Simulation summary

r²SCAN+rVV10 gives the In2Se3 monolayer (α-In2Se3 type) (at -1% biaxial strain, in a form with sixfold metals and the middle anion centred (AbCaB), on the polar form's lattice) (remark: not checked against measurements) an energy relative to the polar form of 49.43 meV per 5-atom cell.